{"compound": "ClF3 on Si(100)-(2×1) with each dimer atom capped by a single Cl", "system": "coverage 0.85 per nm², reacted: split into Cl (on Si) and 3 × F (on Si), 3 Cl-F bonds opened", "method": "ωB97M-V//r2SCAN+rVV10", "remark": "not checked against measurements; other products may be lower", "reaction energy for chemisorption from the gas, with reaction at the surface (negative = exothermic) [eV]": -11.20}
{"compound": "CF adsorbate on the (0001) surface of α-quartz SiO2 with a geminal silanol coverage of 9.7 per nm²", "system": "coverage 0.70 per nm², reacted: CHOF (with OH from the surface, on Si)", "method": "ωB97M-V//r2SCAN+rVV10", "remark": "the same calculation in r2SCAN+rVV10 missed its lab check; other products may be lower", "reaction energy for chemisorption from the gas, with reaction at the surface (negative = exothermic) [eV]": -1.49}